When a TiOF(110) slab (space group P4/mmm) is calculated with DFT-r2SCAN, the E$_{surf}$ is 0.97 J m-2.